Calculated properties

compound, space group, system, functional, remark, result
AgMg3Sr4 (110), "P4/mmm, No. 123", 11.4 Å film, DFT-HSE06, -, workfunction 2.8 eV
PtNiCu2Al6, Cm, "(010) surface, 6.2 Å film", DFT-r2SCAN, -, workfunction 4.7 eV
In4GaAl3P8, Pm, "neutral Al vacancy (site 1 of 3), 32-atom cell", DFT-HSE06, doubtful, theoretical maximum bandgap in the neighbourhood of the Fermi energy 0.765 eV; net magnetic moment of the simulation cell (spin only) 0.500 μ_B; highest spin magnetic moment among all atomic sites 0.378 μ_B
MgAl2O4, I41/amd, "Pt substituting for Al, 1 in 8", LAK, doubtful: it includes the strain energy of another functional's geometry, substitution energy 8.0 eV
Ga2Se2Te, I41md, "Sn substituting for Te, 1 in 8", DFT (LDA), doubtful: it includes the strain energy of another functional's geometry, substitution energy 1.6 eV
Bi2GaLa, "P6/mmm, No. 191", "Te_Bi (next to 4 Bi and 4 La), 1 in 24", DFT-PBEsol, -, substitution energy -0.7 eV
As2Sc3Te, "P63/mmc, No. 194", "neutral V_As, 48-atom cell, from the pure elements", DFT-r2SCAN, -, formation energy 4.3 eV
Hf2TaRu, P4/mmm, "Sc substituting for Hf, 1 in 16", DFT-PBEsol, -, substitution energy 0.3 eV
Ti4GeN2, Cmcm, "Pb substituting for Ti (14-fold site), 1 in 24", PET-OMat-S (machine-learned potential), -, substitution energy 4.6 eV
BaCa2Sn (001), "Cmcm, No. 63", 13.5 Å film, DFT-HSE06, doubtful: it includes the strain energy of another functional's geometry, specific surface energy 0.6 J m-2
AlP (aluminium phosphide), "P42/mnm, No. 136", "(001) face, 11.7 Å film", DFT-HSE06, -, mean distance to the closest neighbouring atom 2.325 Å; film thickness measured between the outermost atomic centers 10.03 Å; minimum atomic pair distance r_min 2.302 Å
Cs2LiMnO4, Cmc21, "F substituting for O (site 2 of 3), 1 in 16", DFT-HSE06, -, a-axis length 6.000 Å; lattice constant b 12.26 Å; unit-cell edge length c 8.262 Å; relative change in volume per atom 0.710 %